Simulation summary

According to a collision-limit estimate on CCSD(T)//PBE0-D3(BJ), the gas-phase reaction BBr3(OMe2) → BBr3 + Me2O (remark: not checked against measurements) has an upper limit of log10 k∞ (k∞ in s⁻¹) at 200 °C of 11.4 and an upper limit of log10 k∞ (k∞ in s⁻¹) at 300 °C of 12.6.
At the HSE06 level, V$_\text{O}$-N$_\text{O}$ in polar orthorhombic hafnium oxide [Pca2$_{1}$, orthorhombic] (charge 0, spin 1/2, on the O site with 3 Hf at a mean 2.10 Å and the O site with 4 Hf at a mean 2.18 Å, about C1 symmetry, nucleus: Hf with 5 O at 2.03 to 2.24 Å and 1 N at 2.07 Å, 3.94 Å from the atom with the most spin) (remark: hardly checked against measurements for such a metal; the electron may be partly the host's own; the orbital term is left out, and may be large; the isotropic part lacks core polarization) shows a smallest-magnitude principal value of the ¹⁷⁷Hf hyperfine tensor of 23.1 MHz, a principal component of A(¹⁷⁷Hf) with the second-largest magnitude of 25.5 MHz and a principal component of A(¹⁷⁷Hf) with the largest absolute value of 41.7 MHz.
At the rev-vdW-DF2//r2SCAN+rVV10 level, the reaction O-AlMe(OiPr)* + NH2 → O-Al(OiPr)(CH2)* + NH3 (hydrogen abstraction by a radical; following O-H* + AlMe2(OiPr) → O-AlMe(OiPr)* + CH4; the grafted Al is bonded to one O and one OH of the surface) on α-cristobalite SiO2(101) with 4.9 single silanols per nm² (1.63 nm² cell) (remark: not checked against measurements; no other adsorption site was searched) shows an E$_{ads}$ before reaction (negative = bound) of -0.08 eV.
According to PBEsol on r2SCAN geometries, the ISF lying in the (111) plane of gold [Fm-3m, cubic] (under 3% compressive strain along the plane's normal, counting the work against that constant stress) (remark: not checked against measurements) has a fault energy per unit area of 59.2 mJ/m².
At the RPBE on r2SCAN geometries level, Cu$_\text{N}$ in divanadium nitride [P-31m, trigonal] (the lowest of the inequivalent sites) (remark: not checked against measurements) shows a Cu impurity formation energy, referenced to bulk Cu and N$_{2}$ of 6.08 eV.
At the r²SCAN level, an O atom (bonded to 2 In and 1 Ga; 2.67 Å from the defect) at an O vacancy holding one H (charge -1; as H on metal; the missing O was bonded to 1 In, 1 Ga and 2 Zn; nearest metals Ga at 1.9 Å, Zn at 2.0 Å, In at 2.2 Å, Zn at 2.7 Å and Ga at 3.5 Å) in a-InGaZnO$_{4}$ at a low density of 5.53 g/cm³ (remark: such values missed their lab check; a learned potential made the glass; it may ionize in a larger cell; metals trap two of the electrons, and in HSE06 such forms are almost never as stable as charge +1) shows a ¹⁷O QCC (C_Q) of 4.37 MHz and a η (EFG) of 0.51.
According to harmonic transition-state theory on optB88-vdW//rev-vdW-DF2, the elementary step Al(CH3CH(CH2)CH3)Cl2* ⟶ AlCl2* + CH3CH(CH2)CH3* on Al/Ni-terminated NiAl(110) (remark: the same calculation in rev-vdW-DF2 missed its lab check on barriers) has a decadic logarithm of the forward rate coefficient in s⁻¹ at 200 °C of 5.0, a decadic logarithm of the forward rate coefficient in s⁻¹ at 300 °C of 6.4, a decadic logarithm of the forward rate coefficient in s⁻¹ at 400 °C of 7.3, a log10 of the backward rate constant in site⁻¹ s⁻¹ at 300 °C and unit coverages of 11.2 and a log10 of the reaction probability per incident gas molecule at 300 °C of 0.0.
At the harmonic transition-state theory on rev-vdW-DF2 level, the elementary step MoOCl$_{4}$* → MoCl$_{4}$* + O* on Si-terminated MoSi$_{2}$(10-11) (hexagonal phase) (remark: this method missed its lab check on barriers; it probably has a faster way to split; only an estimate, as no saddle converged; further bonds break past the saddle) shows a decadic logarithm of the forward rate coefficient in s⁻¹ at 200 °C of 6.5, a decadic logarithm of the forward rate coefficient in s⁻¹ at 300 °C of 7.6, a decadic logarithm of the forward rate coefficient in s⁻¹ at 400 °C of 8.5 and a log10 of the reaction probability per incident gas molecule at 300 °C of 0.0.
At the LAK on r2SCAN geometries level, a Zn atom (bonded to 4 O; 2.54 Å from the defect) at an O vacancy holding two H (charge +2; as one H on metal and a hydroxyl; the missing O was bonded to 2 In and 2 Ga; nearest metals Ga at 1.8 Å, Ga at 2.2 Å, In at 2.4 Å, In at 2.5 Å and Zn at 3.5 Å) in amorphous In-Ga-Zn oxide (In:Ga:Zn = 4:2:3) (remark: such values missed their lab check; a learned potential made the glass) shows a QCC C_Q for Zn-67 of -19.8 MHz.
According to LDA, a bilayer of α-In2Se3-type Ga2S3 (fourfold side down) on α-In2Se3-type Ga2S3 (fourfold side up) sliding from AcBbA BcCaB to AcBbA CaAbC stacking (sites lettered from the bottom, anions in capitals) (remark: not checked against measurements) has a shear domain wall energy (Frenkel-Kontorova model) of 0.718 eV/nm, a Frenkel-Kontorova tensile soliton energy of 1.285 eV/nm and a tensile soliton width (Frenkel-Kontorova model) of 7.66 nm.
At the r²SCAN level, C on Si's site next to Sc on Si's site in 4H-SiC [P63mc] (4H polytype, charge 0, Cs symmetry, local vibrational mode: the 4th highest of 4, mostly of atoms other than the defect's C, in a phonon gap) shows a fraction of the mode's kinetic energy on one C atom 1.42 Å from the defect C atom of 0.48, a fraction of the mode's kinetic energy on one C atom 1.56 Å from the defect C atom of 0.09, a mode kinetic energy fraction on the defect C of 0.08, a fraction of the mode's kinetic energy on one C atom 1.55 Å from the defect C atom of 0.07 and a fraction of the mode's kinetic energy on a nearby Sc atom of 0.03.
At the HSE06 level, substrate-free 1L h-BN with one adsorbed K atom (remark: lacks dispersion, which matters here; such sites, shapes and spins missed their lab check) shows a K–N bond length to the nearest neighbor (q = 0) of 4.62 Å and a Bader net charge on potassium in charge state 0 of 0.07 e.
According to r²SCAN, Zr2TlC [P63/mmc] (r2SCAN structure) has a ballistic conductance per unit area across the (0001) plane of 0.146 ×10¹⁵ S/m², a ballistic conductance per unit area across the (10-10) plane of 0.423 ×10¹⁵ S/m², a ballistic conductance per unit area across the (11-20) plane of 0.405 ×10¹⁵ S/m² and a ballistic conductance per unit area across the (10-11) plane of 0.416 ×10¹⁵ S/m².
According to r2SCAN+rVV10, Co(EtCp)2 adsorbed on bare Cu(111) (coverage 0.67 per nm², intact) (remark: this method missed its lab check) has an adsorption energy (negative if bound) of -1.66 eV.
At the harmonic transition-state theory on r2SCAN+rVV10//rev-vdW-DF2 level, B–H bond cleavage in adsorbed BH on Ru(10-11), leaving B* and H* (remark: the same calculation in rev-vdW-DF2 missed its lab check on barriers) shows a decadic logarithm of the forward rate coefficient in s⁻¹ at 200 °C of 13.0, a decadic logarithm of the forward rate coefficient in s⁻¹ at 300 °C of 13.1, a decadic logarithm of the forward rate coefficient in s⁻¹ at 400 °C of 13.1 and a log10 of the backward rate constant in site⁻¹ s⁻¹ at 300 °C and unit coverages of 8.0.
According to transition-state theory on RPBE, an isolated V adatom on Co(0001) (remark: the same calculation in r2SCAN+rVV10 missed its lab check on barriers; functionals disagree on its spin) has a jump rate per path along the easiest diffusion direction at 25 °C of 1.3e+09 s⁻¹, a jump rate per path along the easiest diffusion direction at 100 °C of 6.2e+09 s⁻¹, a jump rate per path along the easiest diffusion direction at 250 °C of 3.7e+10 s⁻¹ and a jump rate per path along the easiest diffusion direction at 400 °C of 1e+11 s⁻¹.
According to ωB97X-D3(BJ), gaseous Ir(OMe)3 (name: trimethoxoiridium) has a distance from central Ir to ligand O of 1.838 Å and an angle subtended at Ir by two O atoms of 120 deg.
According to ωB97M-V//ωB97X-D3(BJ), gaseous PtS2⁺ (quartet, rearranged, cation of: platinum disulfide) (remark: the doublet is spin-contaminated, so the true gap may differ much; a ground state's spin is unsure) has a relative electronic energy of the doublet state (quartet = 0) of 0.35 eV.
At the r²SCAN level, an O atom (bonded to 1 In and 2 Ga; to 1 In, 2 Ga and 1 Zn without the defect; 3.79 Å from the defect) at an O vacancy (charge 0; the missing O was bonded to 1 In and 2 Ga; nearest metals In at 1.6 Å, Ga at 1.7 Å, Ga at 2.9 Å, In at 3.1 Å and Zn at 3.4 Å) in In-Ga-Zn oxide (amorphous, 1:2:1 metal atomic ratio) (remark: not checked against measurements; a learned potential made the glass; includes a lasting rearrangement of the glass; with the core hole its sign may differ) shows an initial-state chemical shift of the O 1s binding energy from its mean in the defect-free film of -0.32 eV and an initial-state O 1s core-level binding energy shift relative to the same atom in the defect-free structure of -0.22 eV.
According to r2SCAN+rVV10, the reaction O-H* + HfI4 → O-HfI3* + HI on hydroxylated monoclinic ZrO2(-111), with 4.5 bridging OH per nm² (1.33 nm² cell) (remark: other bonds change too) has a newly formed Hf-O bond length in the product of 1.95 Å.
According to PBE0-D3(BJ)//ωB97X-D3(BJ), the gas-phase silylation MoCp(CO)2(NO) + SiH4 → Mo(SiH3)(CO)2(NO) + CpH (remark: not checked against measurements) has a H(products) − H(reactants) at 298 K of 257.1 kJ mol⁻¹.
According to binary-encounter-Bethe (BEB) theory on Hartree-Fock orbitals with an ωB97M-V threshold, gaseous RuI4 (name: ruthenium tetraiodide) (remark: not checked against measurements; its ionization threshold is unsure; Hartree-Fock's electronic state may differ from DFT's) has a total ionisation cross section σ$_{ion}$ for 10 eV electrons of 0.658 Å², a total ionisation cross section σ$_{ion}$ for 12 eV electrons of 2.77 Å², a total ionisation cross section σ$_{ion}$ for 15 eV electrons of 7.32 Å², a total ionisation cross section σ$_{ion}$ for 20 eV electrons of 13.6 Å², a total ionisation cross section σ$_{ion}$ for 30 eV electrons of 20.6 Å² and a total ionisation cross section σ$_{ion}$ for 50 eV electrons of 24.7 Å².
At the DD-RSH-CAM level, Gd$_\text{Zr}$ in zirconium silicate [I4$_{1}$/amd, tetragonal] (remark: a lower state may be missing; a charge may not be stable; this method missed its lab check; 4f levels left out) shows an ε(0/1-) − E$_{v}$ of 1.41 eV and an E$_{c}$ − ε(0/1-) of 6.57 eV.
According to HSE06 (relaxed in HSE06), Cl on O's site in amorphous In-Ga-Zn oxide (In:Ga:Zn = 3:2:1) (at an O site originally bonded to Ga at 1.82 Å, Zn at 1.88 Å, In at 2.14 Å) (remark: a learned potential made the glass; not checked against measurements; one site in one model) has an E$_{c}$ − ε(1+/1-) of -0.94 eV.